First-principles data

[AlCl(H2O)5]²⁺ in aqueous solution, octahedral, singlet
functional: B3LYP-D4/C-PCM with no outer waters
bond distance R(Al–Cl): 2.239 Å
d_min(Al–OH2): 1.915 Å
greatest aluminum–oxygen bond length to an aqua ligand: 1.935 Å